Calculated properties

compound, symmetry, system, method, remark, result
hexagonal strontium nickelate, -, -, r2SCAN+SOC, -, hole mass (harmonic mean over directions) 3.702 m_e
Cs2AlInC4O12, #2, on the lattice of Cs2AlGaC4O12, DD-r2SCANH, -, computed band gap 8.1 eV
Hf3Co2NiSi3, P3m1, -, DFT-PBEsol, -, density of states within about 0.2 eV of the Fermi level 0.367 states/eV per atom
CsUAuTe3, #63, -, DFT (LDA), -, computed band gap 0.0 eV
Sn2SeTe, Pmn21, -, vdW-DF3-opt1, -, computed band gap 0.2 eV
vacancy-ordered double perovskite Rb2SeBr6, -, at 2 GPa, DFT-r2SCAN, doubtful, hole mass (harmonic mean over directions) 0.952 m_e
InAlSe2, #122, at 0.5 GPa, PET-OMAD-S (machine-learned potential), -, volume 26 Å³/atom
CoPtNi5, #160, -, MACE-MPA-0 (machine-learned potential), -, lowest optical phonon at the zone centre (negative if imaginary) 51.46 cm⁻¹